Computed values

According to PET-MAD-S 1.6 (machine-learned potential), NaAg3TiS4 (P-43m) has a formation energy of -0.8 eV per atom. At the r2SCAN level, orthorhombic IrSi2 (Cmce, no. 64) shows a formation energy of -0.5 eV per atom.